DFT results

According to rev-vdW-DF2, the elementary step CHCHCHCCHCH* + O* → CHCHCCHCHC* + OH* on Rh(100) (remark: this method missed its lab check) has an Ea relative to separately adsorbed reactants of 0.65 eV.